rev-vdW-DF2 gives the reaction Co(EtCp)2* → Co(EtCp)* + (EtCp)* on Co/Si-terminated CoSi2(110) (remark: DFT didn't follow the whole path) a Co-C distance in the transition state (breaking bond) of 2.06 Å, a magnitude of the transition state's imaginary frequency (rigid slab) of 62 cm-1, a net Bader charge on the adsorbate in the transition state of -0.45 e and a zero-point correction to the forward barrier of -0.16 eV.